formula & space group & case & functional & remark & result \\
\hline
TaN & P-6m2 & WC-type structure, under a constant hydrostatic tension of 2 GPa, in tension along [2-1-10], other stresses relaxed, stress and strain counted from the hydrostatic state & DFT-PBEsol & not checked against measurements & ideal tensile strength (first maximum of the true stress) 64.0 GPa; ε_eng at peak tensile stress 25 % \\
a perfect crystal of bcc Mo & - & pulled normal to (310) at 0 K with the lateral lattice held and no shear, in its smallest cell, which allows no slip & DFT-PBEsol & not checked against measurements & ideal strength in tension, taken as the highest normal stress 42.6 GPa \\
silicon & Fd-3m & ordered alloy with Se substituting for 1 of 16 Si atoms, neutral Si15Se cell of symmetry F-43m, in tension along [111], other stresses relaxed & DFT (r2SCAN) & not checked against measurements; the structure may change to another form before the highest stress; earlier instabilities weren't tested & ideal tensile strength (first maximum of the true stress) 16.6 GPa; ε_eng at peak tensile stress 17.5 %; change in ideal tensile strength relative to the pure host -22.5 % \\
gallium arsenide & F-43m & in tension along [221], other stresses relaxed & DFT (r2SCAN) & this method missed its lab check & ideal tensile strength (first maximum of the true stress) 13.1 GPa; ratio of theoretical strength to Young's modulus (σ_th/E) 0.101 \\